## Cd2Si2AsN3 (space group C2)
MS-B86bl results
remark: doubtful: it includes the strain energy of another functional's geometry
enthalpy of mixing ΔH_mix from the I-42d end members CdSiAs2 and CdSiN2: 115.0 meV/atom